First-principles data

ThCr2Si2-type SrCo2Si2 [I4/mmm], (001) surface, ending in Si over 2 Co | r2SCAN | work function: 4.80 eV
β-SrSi₂(101) slab [I4₁/amd, #141], top layer Sr, then Si | r2SCAN | work function: 2.28 eV
sulvanite-type Cu₃VTe₄(111) slab, top layer V, then 4 Te | r2SCAN+rVV10 | work function: 4.45 eV
spinel Yb₂MnS₄(100) slab, top layer a half layer of Mn, then Yb₂S₄ | r2SCAN | work function: 5.39 eV